Computed values

Q: What does transition-state theory on HSE06-D3(BJ)//r²SCAN+rVV10 give for the reaction O-[C4H12NSi]* + AlMe2(OiPr) → O-AlMe(OiPr)* + [C4H12NSi]Me (AlMe2(OiPr) = isopropoxodimethylaluminium) at a full inhibitor layer of bis(dimethylamino)dimethylsilane (bound by SiMe2(NMe2)2 + H* → SiC4H12N* + C2H7N; 2.1 per nm²), less one molecule per cell, on a-SiO₂ (4.1 OH/nm²) (1.45 nm² cell, gas at 10 Pa) (remark: not checked against measurements; one patch of a glass that a learned potential made; the reference layer relaxed to a lower form; the slab has a lower form; with estimated vibrations)?
A: The log10 of the forward rate constant from the adsorbed state (s⁻¹) at 250 °C is -9.4.

Q: What does transition-state theory on optB88-vdW//r²SCAN+rVV10 give for the reaction [C2H3O2]* + Ta(NMe2)5 → NMe2* + [C2H3O2]Ta(NMe2)4* (Ta(NMe2)5 = pentakis(dimethylamido)tantalum) at a full inhibitor layer of acetic acid (bound by AcOH → C2H3O2* + ½ H2; 7.4 per nm²), less one molecule per cell, on bare W(110) (1.48 nm² cell, gas at 10 Pa) (remark: not checked against measurements; from a constrained structure, not a true saddle; with estimated vibrations)?
A: The log10 of the forward rate constant from the adsorbed state (s⁻¹) at 250 °C is -68.0.

Task: estimate the transition-state theory on rev-vdW-DF2//r²SCAN+rVV10 result for the reaction Hf(NMe2)4 → C8H23HfN4* + H* (by C-H scission; Hf(NMe2)4 = tetrakis(dimethylamido)hafnium) at a full inhibitor layer of benzotriazole (bound by benzotriazole → C6H5N3*; 1.9 per nm²) on clean ruthenium (0001) surface (1.57 nm² cell, gas at 10 Pa) (remark: not checked against measurements; with estimated vibrations).
Answer: log10 of the forward rate constant from the adsorbed state (s⁻¹) at 250 °C 6.8

Q: What does transition-state theory on optB88-vdW//r²SCAN+rVV10 give for the reaction HfCp(OMe)3 → Hf(OMe)3* + C5H5* (HfCp(OMe)3 = (cyclopentadienyl)trimethoxohafnium) on clean molybdenum (110) surface (1.12 nm² cell, gas at 10 Pa) (remark: r2SCAN+rVV10 missed its lab check on sticking probabilities; from a constrained structure, not a true saddle; with estimated vibrations)?
A: The log10 of the forward rate constant from the adsorbed state (s⁻¹) at 250 °C is 4.1.

Task: estimate the transition-state theory on ωB97M-V//r²SCAN+rVV10 result for the reaction O-H* + HfCp(NMe2)3 → O-Hf(C5H5)(NMe2)2* + HNMe2 (HfCp(NMe2)3 = (cyclopentadienyl)tris(dimethylamido)hafnium) at a full inhibitor layer of butylamine (bound by BuNH2 + OH* → C4H10N* + H2O; 4.2 per nm²), less one molecule per cell, on a-HfO₂ (6.7 OH/nm²) (1.19 nm² cell, gas at 10 Pa) (remark: not checked against measurements; a surface atom is drawn up, over an unknown barrier; from a constrained structure, not a true saddle; one patch of a glass that a learned potential made; the top may be a constrained point on the way into the layer; with estimated vibrations).
Answer: log10 of the forward rate constant from the adsorbed state (s⁻¹) at 250 °C -6.3

Q: What does transition-state theory on optB88-vdW//r²SCAN+rVV10 give for the reaction MoCl5 → MoCl4* + Cl* at a full inhibitor layer of bis(dimethylamino)dimethylsilane (bound by SiMe2(NMe2)2 + 2 H* → SiC4H13N* + C2H7N; 2.0 per nm²) on a-WO₃ with 4.1 OH/nm² (W native oxide model) (1.46 nm² cell, gas at 10 Pa) (remark: not checked against measurements; from a constrained structure, not a true saddle; one patch of a glass that a learned potential made; the reference layer relaxed to a lower form; with estimated vibrations)?
A: The log10 of the forward rate constant from the adsorbed state (s⁻¹) at 400 °C is 8.5.

Task: estimate the transition-state theory on rev-vdW-DF2//r²SCAN+rVV10 result for the reaction O-H* + Mo(NMe2)4 → O-Mo(NMe2)3* + HNMe2 (Mo(NMe2)4 = tetrakis(dimethylamido)molybdenum) at a full inhibitor layer of (dimethylamino)trimethylsilane (bound by SiMe3(NMe2) + H* → SiC3H9* + C2H7N; 2.7 per nm²) on a-Al₂O₃ (7.2 OH/nm²) (1.11 nm² cell, gas at 10 Pa) (remark: not checked against measurements; one patch of a glass that a learned potential made; the slab has a lower form; with estimated vibrations).
Answer: log10 of the forward rate constant from the adsorbed state (s⁻¹) at 250 °C -15.8

Q: What does transition-state theory on ωB97M-V//r²SCAN+rVV10 give for the reaction Mo(CO)6 → MoC6O6(NH2)* (in which the surface's Si-N bond parts, with what it took from the surface in brackets) at a full inhibitor layer of acetic acid (bound by AcOH + NH2* → C2H3O2* + NH3; 4.3 per nm²) on amorphous Si₃N₄ with 4.3×10¹⁴ cm⁻² NH₂ and 4.3×10¹⁴ cm⁻² NH (1.16 nm² cell, gas at 10 Pa) (remark: not checked against measurements; its edge-sharing tetrahedra may be unusually reactive; one patch of a glass that a learned potential made; the slab has a lower form; with estimated vibrations)?
A: The log10 of the forward rate constant from the adsorbed state (s⁻¹) at 250 °C is -5.3.

Task: estimate the transition-state theory on rev-vdW-DF2//r²SCAN+rVV10 result for the reaction Ru(tmm)(CO)3 → Ru(tmm)(CO)2* + CO* (Ru(tmm)(CO)3 = tricarbonyl(trimethylenemethane)ruthenium) at a full inhibitor layer of methanesulfonic acid (bound by MeSO3H → CH3SO3* + ½ H2; 5.4 per nm²), less one molecule per cell, on clean copper (111) surface (1.48 nm² cell, gas at 10 Pa) (remark: not checked against measurements; from a constrained structure, not a true saddle; the inhibitors move aside, over an unknown barrier; the reference layer relaxed to a lower form; with estimated vibrations).
Answer: log10 of the forward rate constant from the adsorbed state (s⁻¹) at 250 °C -7.8

Q: What does transition-state theory on rev-vdW-DF2//r²SCAN+rVV10 give for the reaction Ru(EtCp)(dmpd) → C14H19Ru* + H* (by C-H scission, with the H going to the surface's N; Ru(EtCp)(dmpd) = (2,4-dimethylpentadienyl)(ethylcyclopentadienyl)ruthenium) on bare TiN(100) (1.16 nm² cell, gas at 10 Pa) (remark: this method missed its lab check on sticking probabilities; with estimated vibrations)?
A: The log10 of the forward rate constant from the adsorbed state (s⁻¹) at 250 °C is 2.8.